Computed values

compound & system & method & remark & result \\
\hline
bare bixbyite In2O3(111) & O atom (bonded to C, and to 2 In of the surface) of intact adsorbed HCOOH, coverage 0.56 per nm² & PBEsol ΔSCF on r²SCAN+rVV10 geometries & not checked against measurements; at best metastable, as a reacted form is lower; a bond of the surface opens & O 1s core-electron binding energy shift (ΔCEBE) relative to O bound to C in an isolated HCOOH molecule -2.95 eV \\
F-covered anatase TiO$_{2}$(101) surface with 5.2 nm⁻² terminal and 5.2 nm⁻² bridging F & N atom (bonded to 2 C, and to Ti of the surface) of intact adsorbed pyridine, areal coverage of 0.86 per square nanometer & r²SCAN+rVV10 & - & r(N-C) 1.34 Å; adsorbate–surface N–Ti bond length 2.28 Å; vertical offset Δz from the highest non-H atom of the pre-adsorption surface 0.6 Å \\
gaseous As(SiH3)2 & name: bis(silyl)arsenic & binary-encounter-Bethe (BEB) theory on G0W0 levels//ωB97X-D3(BJ) & not checked against measurements & Maxwellian electron-impact ionization rate coefficient at T$_{e}$ = 2 eV 5.9e-16 m³/s; Maxwellian electron-impact ionization rate coefficient at T$_{e}$ = 3 eV 4.4e-15 m³/s; Maxwellian electron-impact ionization rate coefficient at T$_{e}$ = 5 eV 2.6e-14 m³/s; Maxwellian electron-impact ionization rate coefficient at T$_{e}$ = 10 eV 1.2e-13 m³/s \\
a-HfO$_{2}$/1L-WS$_{2}$ heterostructure & W atom (bonded to 5 S at 2.37 to 2.40 Å; 2.4 Å from the defect's centre; 3.0 Å into the monolayer WS2 from the other interface) at an S vacancy (charge 0; 1.5 Å into the monolayer WS2 from the interface) in a stack & HSE06 ΔSCF on HSE06+D3(BJ) geometries & atoms' shifts narrowly missed their lab check; one small model of the interface & ΔBE W 4f vs. the mean reference line in pristine monolayer WS$_{2}$ -0.06 eV \\
gas-phase oxidative addition Ru(PhEt) + PH3 → RuH(PhEt)(PH2) & PhEt: ethylbenzene & ωB97X-D3(BJ) & - & internuclear distance R(P-H) of the ruptured bond in the reaction product 2.34 Å; Mayer bond index for the cleaved P-H bond in the product 0.12; distance between the newly bonded Ru and P atoms in the product 2.13 Å; Mayer's bond order for the new ruthenium-phosphorus bond in the reaction product 1.46; distance between the newly bonded Ru and H atoms in the product 1.61 Å; Mayer's bond order for the new ruthenium-hydrogen bond in the reaction product 0.82 \\
amorphous In-Ga-O with In:Ga = 1:2 & O atom (bonded to 1 In and 2 Ga; 3.80 Å from the defect) at an O vacancy with one H 3.6 Å away (charge -1; as H on metal; the missing O was bonded to 1 In and 2 Ga; the metals nearest to the vacant site are In at 1.5 Å, Ga at 1.7 Å, In at 2.5 Å, Ga at 3.0 Å and Ga at 3.3 Å) & r²SCAN & such values missed their lab check; a learned potential made the glass; metals trap two of the electrons, and in HSE06 such forms are almost never as stable as charge +1 & ¹⁷O quadrupolar coupling constant C_Q 4.68 MHz; EFG asymmetry parameter η 0.37 \\
beta-trisilicon tetranitride & O$_{\mathrm{i}}$–Hf$_{\mathrm{Si}}$ complex, charge -1, spin 1/2, about C1 symmetry, nucleus: Si with 4 N at 1.70 to 1.74 Å, 2.98 Å from the atom with the most spin & r²SCAN on HSE06 geometries & this charge is never the stable one & integrated spin magnetization in the atom's Voronoi volume 0.007 electrons \\
diamond-cubic germanium & V$_{\mathrm{Ge}}$–P$_{\mathrm{Ge}}$ complex, at the measured lattice, charge -2, spin 1/2, about Cs symmetry, nucleus: Ge with 4 Ge at 2.45 to 2.46 Å, 4.29 Å from the atom with the most spin, mean of 2 alike & r²SCAN on HSE06 geometries & probably depends on the cell's size; sensitive to the k-mesh & integrated spin magnetization in the atom's Voronoi volume 0.020 electrons \\